an unsupported (001) nanosheet comprising 6 cationic layers of m-ZrO2 (P21/c) (2 HCl(ads) per side per cell, cell area 27 Å²) was studied in r2SCAN+rVV10 (remark: not checked against measurements; sensitive to the arrangement of H), where its absolute value of the vacuum-level discontinuity across the film equals 0.01 eV and its ionization energy shift with respect to the bare film (referenced to the bulk band edge, average of both faces) equals 1.37 eV.
the gas-phase dissociation CrO2Cl → CrOCl + O was studied in CCSD(T)//ωB97X-D3(BJ) (remark: not checked against measurements; some of this molecule's thresholds have a large triples correction; spin-contaminated), where its 0 K bond dissociation energy equals 4.77 eV.
the CsCl-type NiAl(110) / about 10 Å of melt-quenched TaN / CsCl-type NiAl(110) junction (minimum-energy sample out of 3 small ones, bottom layer first, close-packed directions ∥) was studied in LAK + Landauer transport (remark: the same calculation in r2SCAN missed its lab check on sharp joins of pure metals; a learned potential made the glass), where its AR equals 3.76 fΩ m², its mean probability of electron backscattering at the interface equals 79.4 % and its areal Landauer conductance equals 0.2113 ×10¹⁵ S/m².
An O vacancy defect neighboring H in an interstitial position in disilicon dinitride oxide (Si2N2O) in No. 36 (charge +1, Cs symmetry, local vibrational mode: the 2nd highest of 2, a bend or wag of H across its bonds to Si and Si, in a phonon gap) was studied in r²SCAN (remark: the H fills the vacancy), where its fractional contribution of the defect's hydrogen atom to the kinetic energy of the mode equals 0.66, its fractional contribution to the mode kinetic energy from a Si neighbour 1.70 Å away from the H of the defect equals 0.03 and its fractional contribution to the mode kinetic energy from a Si neighbour 1.71 Å away from the H of the defect equals 0.02.
the reaction Mo(CH2CHCH2)Cp(CO)* → MoCp(CO)* + CH2CHCH2* on Mo(321) was studied in harmonic transition-state theory on RPBE//rev-vdW-DF2, where its log10 of the forward rate constant in s⁻¹ at 200 °C equals 8.7, its log10 of the forward rate constant in s⁻¹ at 300 °C equals 9.5, its log10 of the forward rate constant in s⁻¹ at 400 °C equals 10.1 and its log10 of the site-normalized backward rate constant in s⁻¹ at unit coverages, 300 °C equals 0.1.
Within LAK on r2SCAN geometries, an H atom (neighbours Zn at 1.62 Å (which has 3 O), Zn at 1.70 Å (4 O); nearest O at 2.48 and 2.66 Å) at interstitial H (charge -1; as H on metal; nearest metals Zn at 1.6 Å, Zn at 1.7 Å, In at 3.2 Å, In at 3.4 Å and Zn at 3.4 Å) in amorphous InGaZnO4 of low density (5.53 g/cm³) (remark: such values missed their lab check, which had only other elements; a learned potential made the glass; usually not the lowest form at this charge) is found to have a ²H quadrupole coupling constant C_Q of 0.063 MHz and an electric-field-gradient (EFG) asymmetry η of 0.46.
Within PBE0-D3(BJ)//ωB97X-D3(BJ), the gas-phase dissociative electron attachment e⁻ + MoMeF4 → MoF4 + CH3⁻ (remark: not checked against measurements) is found to have a thermodynamic energy threshold E_thr at 0 K of 1.89 eV.
The etch step (*NH)SiF3 + HF(g) + H2O(g) → *NH2 + H2O(g) + SiF4(g) (HF breaking the last Si-N back bond, with H2O as the proton's relay) on α-cristobalite SiO2(101) with 4.9 single silanols per nm² (1.63 nm² cell) was studied in HSE06-D3(BJ)//r2SCAN+rVV10 (remark: r2SCAN+rVV10 missed its lab check on barriers; a lower path may exist), where its E(TS) − E(adsorbed reactants) equals 0.95 eV, its transition-state energy relative to the separated reactants equals -0.33 eV, its activation energy E_a of the reverse reaction from an intermediate equals 1.06 eV and its overall activation barrier including desorption (largest uphill energy difference from any state to a later one) equals 0.95 eV.
Within RPBE, Ir self-diffusion along the coincidence interface of Ir(111) with N-terminated WC-type TaN(0001) (16:13 surface unit cells, twist angle 13.9°, in-plane strain in TaN of 2.7% and 2.7%) (remark: the same calculation in r2SCAN missed its lab check; an idealized interface) is found to have a total activation energy for diffusion along [-101] of 2.07 eV, a total activation energy for diffusion along [1-21] of 2.07 eV and a change in diffusion activation energy from bulk to boundary (direction of lowest activation energy) of -2.00 eV.
zinc-blende BP in F-43m was studied in RPBE//rev-vdW-DF2 (remark: on a k-mesh that can miss the band edges), where its theoretical band gap equals 1.27 eV. Measurements on it find a band gap of 2.0 eV (zinc blende).
Within rev-vdW-DF2, Ru(PF3)5 adsorbed on Ru(0001) precovered with 2.5 I per nm² (1.59 nm² cell) (remark: this method missed its lab check on clean surfaces; the layer has a lower arrangement that the search missed; the search may have missed a lower arrangement of the layer) is found to have an E_ad (negative = bound) of -0.68 eV and a coverage-induced change in adsorption energy from the clean surface (positive if weaker) of -0.17 eV.
Within r²SCAN, C substituting for O neighboring C substituting for O in α-alumina (charge +2, atom: C with 1 C at 1.25 Å and 3 Al at 2.01 to 2.13 Å, part of the defect) is found to have a ground-state Bader charge of C of -0.59 e.
Within r2SCAN+rVV10, Al(acac)3 adsorbed on the clean Cu(111) surface (coverage 0.67 × 10¹⁴ cm⁻², molecular state) is found to have a surface distortion energy of 0.08 eV, a molecular deformation energy on adsorption of 0.67 eV, an E_int between the deformed adsorbate and surface of -1.87 eV and a nonlocal dispersion component of E_ads of -1.17 eV.
Ni diffusing by the vacancy mechanism in dimolybdenum nitride (Mo2N) in No. 141 (at a Mo lattice site with a paired Mo vacancy, rich limits bounded by the pure elements or by spontaneously forming vacancies, no competing compounds included) was studied in r²SCAN (remark: this method missed its lab check; the host's order may not be its lowest; the perfect host can distort, which makes this less sure; may not be converged with the cell's size; a lower path may be missing; diffusion in real samples may be far faster), where its diffusion activation energy at the equilibrium vacancy concentration under Mo-rich conditions equals 2.83 eV and its diffusion activation energy at the equilibrium vacancy concentration under N-rich conditions equals 2.81 eV.
HF on the fully Si–F terminated Si(111) surface (coverage 0.87 × 10¹⁴ cm⁻², molecular state) was studied in RPA@PBEsol//r2SCAN+rVV10 (remark: not checked against measurements; an idealized termination), where its energy of adsorption, negative when adsorption is favorable equals -0.01 eV.
Within r2SCAN+rVV10, a 4-layer stack of H-MoTe2 in AbA BcB AbA BcB stacking (sites labeled bottom to top, uppercase for anions, carriers induced equally by top and bottom gates, Fermi-Dirac occupations at 300 K, frozen geometry) (remark: not checked against measurements) is found to have a fraction of free carriers localised on layer 3 from the bottom at a hole concentration of 1×10¹³ cm⁻² of 0.21, a fraction of free carriers localised on layer 4 from the bottom at a hole concentration of 1×10¹³ cm⁻² of 0.28, a fraction of free carriers localised on layer 1 from the bottom at a hole concentration of 0.3×10¹³ cm⁻² of 0.12, a fraction of free carriers localised on layer 2 from the bottom at a hole concentration of 0.3×10¹³ cm⁻² of 0.41, a fraction of free carriers localised on layer 3 from the bottom at a hole concentration of 0.3×10¹³ cm⁻² of 0.26 and a fraction of free carriers localised on layer 4 from the bottom at a hole concentration of 0.3×10¹³ cm⁻² of 0.21.
Within PBEsol (partly with r2SCAN force constants) + T-matrix and Boltzmann transport, O substituting for N in beta-silicon nitride (N 2c site on the threefold axis, +1 charge state, free-carrier scattering neglected, directionally averaged) (remark: the same calculation in r2SCAN missed its lab check on dopants that give free carriers; the defect's scattering is probably a little low; this method makes the pure crystal's conductivity far too high; a defect's relative effect may be much too large) is found to have a number density of defects degrading the 300 K lattice thermal conductivity by 10% of 1.3e+20 cm⁻³.
Within r2SCAN + a Boltzmann size-effect model, scandium digermanide (ScGe2) in No. 63 (monocrystalline with (100) top facet, current flow in the plane of that facet and normal to [001], zero surface specularity) (remark: not checked against measurements; its bulk resistivity comes from a calculation that missed its lab check) is found to have a 295 K resistivity of a square nanowire, 5 nm × 5 nm cross-section of 74.8 micro-ohm cm, a 295 K resistivity of a square nanowire, 10 nm × 10 nm cross-section of 52.2 micro-ohm cm and a 295 K resistivity of a square nanowire, 20 nm × 20 nm cross-section of 41.1 micro-ohm cm.
wurtzite AlN with Yb on 33.3% of the cation sites (stress-free, one quasi-random Al32Yb16N48 cell, single domain) was studied in r2SCAN+rVV10 (remark: this method missed its lab check), where its piezoelectric coefficient d33 equals 17.8 pm/V, its piezoelectric coefficient d31 equals -7.3 pm/V, its piezoelectric coefficient d15 equals -3.9 pm/V and its piezoelectric strain coefficient d33,f of a laterally clamped film, along c equals 9.62 pm/V.
Sc substituting for Ga paired with O substituting for N at the 180° domain wall on (10-10) in wurtzite GaN (zigzag inversion domain boundary (IDB*), charge state q = +1, defect at fractional coordinates (0.333, 0.667, 0) and (-0.333, 0.333, 0) of the non-polar parent cell, one defect per 99 Å² of wall, planar wall motion) was studied in r2SCAN on r2SCAN+rVV10 geometries (remark: not checked against measurements), where its activation energy for motion of an equal area of pristine domain wall equals 3.418 eV.
the 180° domain boundary on (11-20) in wurtzite Al0.583In0.417N (armchair inversion domain boundary, single random configuration of 240 sites) was studied in HSE06 on r2SCAN+rVV10 geometries (remark: not checked against measurements), where its E_DW equals 257 mJ/m² and its mean areal energy barrier for flat-wall motion over one step equals 313 mJ/m².
As substituting for Si neighboring a C interstitial in 4H-silicon carbide (4H polytype, charge 0, spin 1/2, on the hexagonal site of Si, about Cs symmetry, nucleus: Si with 5 C at 1.91 to 2.10 Å, 1.98 Å from the atom with the most spin) was studied in DD-PBE0 on HSE06 geometries (remark: the isotropic part lacks core polarization), where its isotropic part of the ²⁹Si hyperfine tensor equals 12.3 MHz and its anisotropic part b of the silicon-29 hyperfine interaction (where A∥ = a + 2b) equals 0.40 MHz.
Within r2SCAN-D4//ωB97X-D3(BJ), the ionizing electron–Ru(C4H6)(CO)3 collision in the gas phase that yields the Ru(C4H6)(CO)2 cation, a neutral CO fragment and 2 free electrons (ligand: butadiene) (remark: not checked against measurements) is found to have a thermodynamic energy threshold E_thr at 0 K of 9.18 eV.
Within r2SCAN-D4//ωB97X-D3(BJ), the gas-phase dissociative ionization e⁻ + MoCp(NH2) → Mo(NH2) + Cp⁺ + 2 e⁻ (remark: not checked against measurements; a structure keeps a stray imaginary mode) is found to have a thermodynamic energy threshold E_thr at 0 K of 11.78 eV.